Computed values

| Compound | Symmetry | Case | Theory | Remark | Substitutional energy [eV] |
|---|---|---|---|---|---|
| KNaRu₂O₆ | C2/c, monoclinic | strontium-for-potassium substitution, 1 of 4 replaced | HSE06 | not the ground state | -2.04 |
| YTaN₂ | Pnma, orthorhombic | bismuth-for-yttrium substitution, 1 of 8 replaced | r2SCAN | - | 6.78 |